[r²SCAN] ThRhSi3 [I4mm], (101) surface: surface energy = 1.58 J/m²
[r²SCAN] MnPd2 [Pnma], (001) slab: surface energy = 1.75 J/m²
[LDA] CCr2Si2Th [P4/mmm], (101) slab, no spin: surface energy = 2.39 J/m²
[r²SCAN] Fe3Pb2 [R-3m], (10-11) surface: surface energy = 0.65 J/m²
[r2SCAN+rVV10] ordered Mg0.75Hg0.25Se [P-43m], (210) slab: surface energy = 0.75 J/m²
[r2SCAN+rVV10] NaAlTe2 [I4/mcm], (100) surface: surface energy = 0.26 J/m²
[r²SCAN] ordered Ba0.75Sr0.25O [Pm-3m], (110) slab: surface energy = 0.62 J/m²
[r²SCAN] S2Sn [Fd-3m], (111) slab: surface energy = 0.38 J/m²
[r²SCAN] Ag2GeS3TeZn [Cm], (010) slab: surface energy = 0.38 J/m²
[r²SCAN] Cu3In4N5Sr8 [Immm], (010) slab: surface energy = 0.66 J/m²
[r²SCAN] gamma-Ni31Si12, (10-10) slab, no spin: surface energy = 2.14 J/m²
[r²SCAN] CuAu3 [Pm-3m], (211) surface: surface energy = 1.12 J/m²